Simulation summary

When C12H12Cl2CuN8O8 (C2/m) is calculated with r2SCAN+rVV10, the electron occupation of the 2p subshell per nitrogen atom is 3.5, the occupied N 2p band center relative to the valence band maximum is -5.85 eV, the electron occupation of the 1s subshell per hydrogen atom is 0.6, the occupied H 1s band center relative to the valence band maximum is -7.80 eV, the electron occupation of the 3p subshell per chlorine atom is 1.4 and the occupied Cl 3p band center relative to the valence band maximum is -8.95 eV. We ran r2SCAN on Cu2YF8 (I422) and found that its electron occupation of the 4d subshell per yttrium atom is 0.9, its yttrium 4d band centre (filled states only, Fermi level at zero) is -4.20 eV, its electron occupation of the 3d subshell per copper atom is 9.0, its copper 3d band centre (filled states only, Fermi level at zero) is -2.39 eV, its electron occupation of the 2p subshell per fluorine atom is 5.6 and its fluorine 2p band centre (filled states only, Fermi level at zero) is -3.48 eV. When MgIn4 (P4/mmm) is calculated with r2SCAN, the electron occupation of the 5s subshell per indium atom is 1.3, the indium 5s band centre (filled states only, Fermi level at zero) is -4.82 eV, the electron occupation of the 5p subshell per indium atom is 2.0 and the indium 5p band centre (filled states only, Fermi level at zero) is -3.49 eV. We ran r2SCAN+U+rVV10 on Cr3In2F8 (P-1) and found that its electron occupation of the 5s subshell per indium atom is 1.6, its occupied In 5s band center relative to the valence band maximum is -2.88 eV, its electron occupation of the 5p subshell per indium atom is 0.7, its occupied In 5p band center relative to the valence band maximum is -3.90 eV, its electron occupation of the 3d subshell per chromium atom is 4.3 and its occupied Cr 3d band center relative to the valence band maximum is -2.09 eV.